First-principles data

formula; symmetry; system; functional; remark; total magnetic moment per atom [μB per atom]
Cr8Co; No. 139; (100) surface, 8.4 Å thick film; PBEsol; doubtful; 0.76
Mn3NiSe6; R-3; -; r2SCAN; doubtful; 0.91